RbSb4F13 [I4/m] by r²SCAN+rVV10 → electron DOS effective mass 2.7 m0, effective conduction band density of states (300 K) 1.1e+20 per cm³, energy difference between the first and second conduction bands 0.29 eV, m_h 9.0 m0, m_h* (DOS) 9.8 m0, effective valence band density of states (300 K) 7.7e+20 per cm³
Mg2Pt8Sb [P4/mmm] by DFT (r2SCAN) (remark: metallic, and in good metals electrons carry most of the heat) → Pugh's ratio B/G 2.55, longitudinal speed of sound 4.29 km/s, transverse sound velocity 2.18 km/s, mean sound velocity v_m 2.44 km/s, T_D 287 K, minimum lattice contribution to the thermal conductivity 0.75 W/(m·K)
Zr2GeC MAX phase [P63/mmc] by DFT (r2SCAN) → band center ε_2p − E_F of occupied C states -3.32 eV
Mn2CoZnN [P4/mmm] by DFT (r2SCAN) → interband imaginary permittivity ε″ at 0.5 eV 46, interband imaginary permittivity ε″ at 0.75 eV 33, interband imaginary permittivity ε″ at 1 eV 21, interband imaginary permittivity ε″ at 1.25 eV 17, interband imaginary permittivity ε″ at 1.5 eV 16, interband imaginary permittivity ε″ at 2 eV 16